Calculated properties

1. LiCd2MoF8 [Cmmm]: r2SCAN+U field gradient Vzz (Li) -0.195 ×10²¹ V/m², field gradient's asymmetry (Li) 0.47, quadrupole coupling size (Li) 0.189 MHz, highest NQR line (Li) 0.098 MHz, field gradient Vzz (Cd) 2.53 ×10²¹ V/m², field gradient's asymmetry (Cd) 1
2. BaSr2Cr2O8 [C2]: r2SCAN+U Curie temperature 19 K, mean field temperature 45 K, Curie Weiss temperature 45 K, magnon bandwidth 43 meV, spin wave stiffness 44 meV Å², exchange stiffness 0.19 pJ/m
3. Cs₆K₃GaSb₄ [P6₃/mmc]: r2SCAN+rVV10 electron mass (in the ab plane) 0.43 m_e, electron mass (along c) 3.5 m_e
4. NaAgAl₂S₄ [I4̄2m]: DFT (r2SCAN) distance to the next valence band 0.00 eV